Task: estimate the DD-r2SCAN result for a Ta atom occupying a Hf lattice site complexed with H at an interstitial site in monoclinic HfO2 (net spin moment: 0 μB for charge +2, 1 μB for charge +1, metastable defect configuration for charge +1) (remark: one charge is never the lowest (negative U); the pair isn't bound at some charges; such values missed their lab check).
Answer: emission width at 0 K (electron capture at charge +2) 0.55 eV

Task: estimate the HSE06 result for a N atom occupying a C lattice site complexed with a C-site vacancy in 4H-CSi (C h site and C k site, spin polarization 0 μB at q=+1, 1 μB at q=0, metastable atomic arrangement at q=0) (remark: such values missed their lab check).
Answer: emission width at 0 K (hole capture at charge 0) 0.38 eV